DFT results

Al2TeSe [R3m], neutral Se-site vacancy, relative to the pure elements, supercell of 28 atoms by PBE+D3 (remark: doubtful: it includes the strain energy of another functional's geometry) -> E_form 3.64 eV